First-principles data

## CuAl2 (space group I4/mcm), randomly placed Hf atoms on Al sites, 11.9 per 100 lattice sites, or 18% of the Al sites, atoms at rest, averaged over directions
r2SCAN + Kubo-Greenwood on PBEsol geometries results
residual (zero-temperature) resistivity: 102 micro-ohm cm
residual resistivity per unit defect concentration: 8.6 μΩ cm per % of sites

## amorphous Ta45Si30C25, melt-quenched, atoms at rest
r2SCAN + Kubo-Greenwood on PBEsol geometries results
remark: this method missed its lab check on glasses; some light atoms bonded to each other; a learned potential made the glass
ρ(T → 0): 191 micro-ohm cm

## Ir (space group Fm-3m, #225), zinc atoms randomly occupying iridium lattice sites, concentration of 2.9 per 100 host sites, no thermal vibrations, isotropic average
PBEsol + Kubo-Greenwood results
residual (zero-temperature) resistivity: 11.3 micro-ohm cm
residual resistivity per unit defect concentration: 3.9 μΩ cm per % of sites

## amorphous phase of Ta<sub>24</sub>Ti<sub>36</sub>N<sub>40</sub>, static configuration from a melt quench
r2SCAN + Kubo-Greenwood on PBEsol geometries results
remark: this method missed its lab check on glasses; a learned potential made the glass
ρ(T → 0): 224 micro-ohm cm

## W (space group Im-3m, #229), fluorine atoms randomly occupying tungsten lattice sites, concentration of 12.0 per 100 host sites, no thermal vibrations, isotropic average
r2SCAN + Kubo-Greenwood on PBEsol geometries results
remark: spin-orbit coupling, which is left out, would probably raise it; the lattice partly rebuilt itself on relaxing
residual (zero-temperature) resistivity: 116 micro-ohm cm
residual resistivity per unit defect concentration: 9.7 μΩ cm per % of sites

## IrAl (space group Pm-3m, #221), chlorine atoms randomly occupying iridium lattice sites, 24% of Ir sites, equivalent to 11.8 per 100 total lattice sites, no thermal vibrations, isotropic average
LDA + Kubo-Greenwood on PBEsol geometries results
remark: spin-orbit coupling, which is left out, would probably raise it; the lattice partly rebuilt itself on relaxing; a cell changed shape, which a film might not allow; not fully relaxed
residual (zero-temperature) resistivity: 267 micro-ohm cm
residual resistivity per unit defect concentration: 23 μΩ cm per % of sites

## amorphous phase of Ti<sub>45</sub>W<sub>30</sub>N<sub>25</sub>, static configuration from a melt quench
r2SCAN + Kubo-Greenwood on PBEsol geometries results
remark: this method missed its lab check on glasses; its elements have begun to separate, so it may depend on the cell's size; a learned potential made the glass
ρ(T → 0): 189 micro-ohm cm

## amorphous Al3V, melt-quenched, begun with parallel moments, atoms at rest, two spin channels in parallel
PBEsol + Kubo-Greenwood results
remark: this method missed its lab check on glasses; spin mixing could raise it; a learned potential made the glass
ρ(T → 0): 167 micro-ohm cm

## Ta (space group Im-3m), randomly placed Ir atoms on Ta sites, 12.0 per 100 lattice sites, atoms at rest, averaged over directions
r2SCAN + Kubo-Greenwood on PBEsol geometries results
residual (zero-temperature) resistivity: 31.4 micro-ohm cm
residual resistivity per unit defect concentration: 2.6 μΩ cm per % of sites

## Al<sub>3</sub>Sc (space group Pm-3m, #221), B atoms randomly occupying interstitial sites, concentration of 12.0 per 100 host sites, no thermal vibrations, isotropic average
PBEsol + Kubo-Greenwood results
remark: not checked against measurements
residual (zero-temperature) resistivity: 82.5 micro-ohm cm
residual resistivity per unit defect concentration: 6.9 μΩ cm per % of sites

## amorphous phase of Ta<sub>54</sub>Al<sub>36</sub>N<sub>10</sub>, static configuration from a melt quench
r2SCAN + Kubo-Greenwood on PBEsol geometries results
remark: this method missed its lab check on glasses; a learned potential made the glass
ρ(T → 0): 203 micro-ohm cm

## CoSi<sub>2</sub> (space group Fm-3m, #225), C atoms randomly occupying interstitial sites, concentration of 2.9 per 100 lattice sites, initially placed at the site identified by a DFT search, no lattice vibrations, isotropic average
r2SCAN + Kubo-Greenwood on PBEsol geometries results
remark: not checked against measurements; the interstitials may not be on their most stable site; another site could change it twofold or more
residual (zero-temperature) resistivity: 29.2 micro-ohm cm
residual resistivity per unit defect concentration: 10 μΩ cm per % of sites

## YAl (space group Cmcm, #63), aluminum atoms randomly occupying yttrium lattice sites, 12% of Y sites, equivalent to 6.2 per 100 total lattice sites, no thermal vibrations, isotropic average
PBEsol + Kubo-Greenwood results
remark: even the perfect host changes shape in PBEsol, so it may not keep this structure; the lattice partly rebuilt itself on relaxing; a cell changed shape, which a film might not allow
residual (zero-temperature) resistivity: 138 micro-ohm cm
residual resistivity per unit defect concentration: 22 μΩ cm per % of sites

## amorphous phase of Ti<sub>36</sub>Si<sub>24</sub>N<sub>40</sub>, static configuration from a melt quench
r2SCAN + Kubo-Greenwood on PBEsol geometries results
remark: this method missed its lab check on glasses; the true value may be far higher, owing to localization; glasses richer in Si come out far too low; quenched so fast that a real film may be bonded otherwise; not fully relaxed; a learned potential made the glass
ρ(T → 0): 325 micro-ohm cm

## amorphous phase of Ru<sub>72</sub>Ta<sub>18</sub>C<sub>10</sub>, static configuration from a melt quench
r2SCAN + Kubo-Greenwood on PBEsol geometries results
remark: this method missed its lab check on glasses; a learned potential made the glass
ρ(T → 0): 130 micro-ohm cm

## WC (space group P-6m2, #187), ruthenium atoms randomly occupying tungsten lattice sites, 24% of W sites, equivalent to 11.8 per 100 total lattice sites, no thermal vibrations, isotropic average
r2SCAN + Kubo-Greenwood on PBEsol geometries results
residual (zero-temperature) resistivity: 177 micro-ohm cm
residual resistivity per unit defect concentration: 15 μΩ cm per % of sites

## amorphous phase of Ti<sub>54</sub>Al<sub>36</sub>C<sub>10</sub>, static configuration from a melt quench
r2SCAN + Kubo-Greenwood on PBEsol geometries results
remark: this method missed its lab check on glasses; some light atoms bonded to each other; a learned potential made the glass
ρ(T → 0): 211 micro-ohm cm

## Cu (space group Fm-3m), randomly placed Pt atoms on Cu sites, 2.9 per 100 lattice sites, atoms at rest, averaged over directions
r2SCAN + Kubo-Greenwood on PBEsol geometries results
remark: spin-orbit coupling, which is left out, would probably raise it
residual (zero-temperature) resistivity: 4.1 micro-ohm cm
residual resistivity per unit defect concentration: 1.4 μΩ cm per % of sites

## TiSi (space group Pnma, #62), anti-site disordering, order parameter η = 0.50 (η = 1 ordered, η = 0 random), parallel initial spins, ions fixed, isotropic average, Mott two-current model (channel conductivities added)
LDA + Kubo-Greenwood on PBEsol geometries results
remark: not checked against measurements; spin mixing could raise it; the lattice partly rebuilt itself on relaxing; a cell changed shape, which a film might not allow; relaxed without spin
residual (zero-temperature) resistivity: 186 micro-ohm cm

## RhAl (space group Pm-3m, #221), fluorine atoms randomly occupying rhodium lattice sites, 12% of Rh sites, equivalent to 6.1 per 100 total lattice sites, no thermal vibrations, isotropic average
r2SCAN + Kubo-Greenwood on PBEsol geometries results
remark: many defects may have changed form on relaxing
residual (zero-temperature) resistivity: 127 micro-ohm cm
residual resistivity per unit defect concentration: 21 μΩ cm per % of sites

## amorphous phase of Ta<sub>72</sub>Ti<sub>18</sub>N<sub>10</sub>, static configuration from a melt quench
r2SCAN + Kubo-Greenwood on PBEsol geometries results
remark: this method missed its lab check on glasses; a learned potential made the glass
ρ(T → 0): 154 micro-ohm cm

## CoSi (space group P213), antisite disorder, long-range order parameter 0.90, where 1 is ordered and 0 random, begun with parallel moments, atoms at rest, averaged over directions, two spin channels in parallel
LDA + Kubo-Greenwood on PBEsol geometries results
remark: not checked against measurements; spin mixing could raise it; unreliable and perhaps mostly an artifact, as the method gives even the perfect crystal a sizable resistivity; the host has few or slow carriers, so it may be off severalfold
residual (zero-temperature) resistivity: 331 micro-ohm cm

## TiSi<sub>2</sub> (space group Fddd, #70), sulfur atoms randomly occupying silicon lattice sites, 4% of Si sites, equivalent to 2.9 per 100 total lattice sites, no thermal vibrations, isotropic average
r2SCAN + Kubo-Greenwood on PBEsol geometries results
remark: the extrapolation to zero broadening is over 20% unsure
residual (zero-temperature) resistivity: 15.7 micro-ohm cm
residual resistivity per unit defect concentration: 5.5 μΩ cm per % of sites